Calculated properties

reaction CH3C(C)CH3* → CH3C(C)CH2* + H* on Al-terminated D023-ZrAl3(110)
functional: harmonic transition-state theory on optB88-vdW//rev-vdW-DF2
remark: the same calculation in rev-vdW-DF2 missed its lab check on barriers
log10 of the forward rate constant in s⁻¹ (200 °C): 0.5
log10 of the forward rate constant in s⁻¹ (300 °C): 2.6
log10 of the forward rate constant in s⁻¹ (400 °C): 4.1
log10 of the backward rate constant in s⁻¹ (300 °C, per site at unit coverages): 3.9

HCOOH* → COOH* + H* on Ru(10-15) precovered with 1.2 dmbd nm⁻², 1.69 nm² cell, dmbd: 2,3-dimethylbutadiene
functional: harmonic transition-state theory on optB88-vdW//rev-vdW-DF2
remark: the same calculation in rev-vdW-DF2 missed its lab check on clean surfaces' barriers; an adsorbed state may be short-lived
log10 of the forward rate constant in s⁻¹ (200 °C): 8.9
log10 of the forward rate constant in s⁻¹ (300 °C): 9.6
log10 of the forward rate constant in s⁻¹ (400 °C): 10.1

reaction SiH3CH3* → SiH2CH3* + H* on Si-terminated IrSi(011) (axes b < a < c) precovered with 4.4 PF3 per nm², lateral cell area: 1.57 nm²
functional: harmonic transition-state theory on r2SCAN+rVV10//rev-vdW-DF2
remark: the same calculation in rev-vdW-DF2 missed its lab check on clean surfaces' barriers
log10 of the forward rate constant in s⁻¹ (200 °C): 10.1
log10 of the forward rate constant in s⁻¹ (300 °C): 10.2
log10 of the forward rate constant in s⁻¹ (400 °C): 10.2
log10 of the backward rate constant in s⁻¹ (300 °C, per site at unit coverages): 3.9

reaction ScCp2Cl* → ScCpCl* + (Cp)* on Al/Sc-terminated Al3Sc(111) precovered with 3.4 CH3CH(CH2)CH3 per nm², lateral cell area: 2.03 nm²
functional: harmonic transition-state theory on optB88-vdW//rev-vdW-DF2
remark: the same calculation in rev-vdW-DF2 missed its lab check on clean surfaces' barriers; DFT didn't follow the whole path; may be too fast, as any rise to the separated fragments isn't counted
log10 of the forward rate constant in s⁻¹ (200 °C): -16.7
log10 of the forward rate constant in s⁻¹ (300 °C): -11.8
log10 of the forward rate constant in s⁻¹ (400 °C): -8.4
log10 of the reaction probability per collision from the gas (300 °C, if the layer doesn't block it): -22.9

cyclopentadiene dehydrogenation (CpH* → (Cp)* + H*) on Pt(111)
functional: harmonic transition-state theory on optB88-vdW//rev-vdW-DF2
remark: the same calculation in rev-vdW-DF2 missed its lab check on barriers
log10 of the forward rate constant in s⁻¹ (200 °C): 6.2
log10 of the forward rate constant in s⁻¹ (300 °C): 7.5
log10 of the forward rate constant in s⁻¹ (400 °C): 8.5
log10 of the backward rate constant in s⁻¹ (300 °C, per site at unit coverages): 5.5
log10 of the reaction probability per collision from the gas (300 °C): 0.0

reaction Rh(EtCp)(cod)* → Rh(cyclo[CCH2CH2CHCHCH2CH2CH])(EtCp)* + H* on Rh(211) precovered with 11.2 H per nm², 1.78 nm² cell, cod: 1,5-cyclooctadiene
functional: harmonic transition-state theory on RPBE//rev-vdW-DF2
remark: an adsorbate's ring lies on the surface, and has nearly left its metal; the barrier may be too high, as the path starts above the reactants' lowest state; may be too fast, as any rise to the separated fragments isn't counted; the reactant is unbound in this method, so this means little
log10 of the forward rate constant in s⁻¹ (200 °C): 0.8
log10 of the forward rate constant in s⁻¹ (300 °C): 2.9
log10 of the forward rate constant in s⁻¹ (400 °C): 4.4

the reaction AlH2Cl* → AlH2* + Cl* on Al-terminated Ni2Al3(10-11)
functional: harmonic transition-state theory on RPBE//rev-vdW-DF2
log10 of the forward rate constant in s⁻¹ (200 °C): 10.2
log10 of the forward rate constant in s⁻¹ (300 °C): 10.6
log10 of the forward rate constant in s⁻¹ (400 °C): 10.9
log10 of the backward rate constant in s⁻¹ (300 °C, per site at unit coverages): 9.8
log10 of the reaction probability per collision from the gas (300 °C): 0.0

reaction Ir(CH2CHCHCH2)(Cp)* → Ir(cyclo[CCHCHCHCH])(CH2CHCHCH2)* + H* on Ir(211) precovered with 7.7 NH per nm², lateral cell area: 1.82 nm²
functional: harmonic transition-state theory on r2SCAN+rVV10//rev-vdW-DF2
remark: the same calculation in rev-vdW-DF2 missed its lab check on clean surfaces' barriers; may be too fast, as any rise to the separated fragments isn't counted
log10 of the forward rate constant in s⁻¹ (200 °C): 2.1
log10 of the forward rate constant in s⁻¹ (300 °C): 3.9
log10 of the forward rate constant in s⁻¹ (400 °C): 5.3

MoOCl3* dissociation to MoCl3* + O* on NH/Mo(110) with 10.7 NH species/nm², lateral cell area: 1.12 nm²
functional: harmonic transition-state theory on r2SCAN+rVV10//rev-vdW-DF2
remark: the same calculation in rev-vdW-DF2 missed its lab check on clean surfaces' barriers; the layer rearranges into a higher form than its reference, and a lower one may exist; it may split as it lands; may be too fast, as any rise to the separated fragments isn't counted; further bonds break past the saddle
log10 of the forward rate constant in s⁻¹ (200 °C): 0.6
log10 of the forward rate constant in s⁻¹ (300 °C): 2.7
log10 of the forward rate constant in s⁻¹ (400 °C): 4.2

splitting of surface-bound Ni(CH2CHCH2)2 into adsorbed Ni(CH2CHCH2)(CH2CHCH) and one hydrogen adatom on the silicon-terminated (111) face of NiSi2 precovered with 7.8 chlorine atoms per square nanometer, lateral cell area: 1.15 nm²
functional: harmonic transition-state theory on rev-vdW-DF2
remark: this method missed its lab check on clean surfaces' barriers; it may split as it lands; the surface itself rearranges; the layer rearranges into a higher form than its reference, and a lower one may exist; may be too fast, as any rise to the separated fragments isn't counted
log10 of the forward rate constant in s⁻¹ (200 °C): -9.2
log10 of the forward rate constant in s⁻¹ (300 °C): -5.5
log10 of the forward rate constant in s⁻¹ (400 °C): -2.9

cleavage of cyclo[CH(SiCl2)CHCHCHCH]* to cyclo[CH(SiCl)CHCHCHCH]* + Cl* on C49-TiSi2(021), Si termination, with axis lengths a < c < b
functional: harmonic transition-state theory on rev-vdW-DF2
remark: this method missed its lab check on barriers
log10 of the forward rate constant in s⁻¹ (200 °C): 10.0
log10 of the forward rate constant in s⁻¹ (300 °C): 10.5
log10 of the forward rate constant in s⁻¹ (400 °C): 10.8
log10 of the backward rate constant in s⁻¹ (300 °C, per site at unit coverages): 5.4

bond scission in MoO2Br2* giving MoOBr2* + O* on Si-terminated tetragonal MoSi2(112) after adsorption of an additional 16.9 Si atoms nm⁻², lateral cell area: 1.24 nm²
functional: harmonic transition-state theory on optB88-vdW//rev-vdW-DF2
remark: the same calculation in rev-vdW-DF2 missed its lab check on clean surfaces' barriers; the surface itself rearranges; the layer rearranges into a lower form than its reference; the layer has a lower arrangement that the search missed; the barrier may be too high, as the path starts above the reactants' lowest state; counts from the reactant's rearranged layer; the top may be too high, as its layer is in a higher form than the reactant's; may be too fast, as any rise to the separated fragments isn't counted
log10 of the forward rate constant in s⁻¹ (200 °C): 6.9
log10 of the forward rate constant in s⁻¹ (300 °C): 7.9
log10 of the forward rate constant in s⁻¹ (400 °C): 8.6